Calculated properties

We ran r2SCAN on Ca3 Lu2 Rh6 Y1 in Cmmm and found that its density is 8.411 g/cc, its nearest-neighbor distance averaged over all atoms is 2.877 Å, its a-axis lattice constant is 4.769 Å, its b-axis length is 14.32 Å, its lattice parameter c is 6.803 Å and its average distance d_avg from Y to the 8 nearest atoms is 2.868 Å.
We ran r2SCAN on CdGa4Bi4Te in R3m and found that its density is 6.884 g/cc, its nearest-neighbor distance averaged over all atoms is 2.747 Å, its a-axis lattice constant is 4.513 Å, its lattice parameter c is 55.58 Å and its average distance from the Te site to its first coordination shell is 2.668 Å.
We ran r2SCAN+D3(BJ) on S3 Se3 Sn1 Ti2 in P3m1 and found that its density is 4.622 g/cc, its nearest-neighbor distance averaged over all atoms is 2.524 Å, its a-axis lattice constant is 3.562 Å, its lattice parameter c is 17.90 Å and its average Ti-site bond length (6 nearest neighbors) is 2.528 Å.
We ran r2SCAN+rVV10 on B1 Se1 in Fm-3m and found that its density is 5.769 g/cc, its nearest-neighbor distance averaged over all atoms is 2.347 Å, its a-axis lattice constant is 4.693 Å and its shortest B–X distance (X any atom) is 2.347 Å.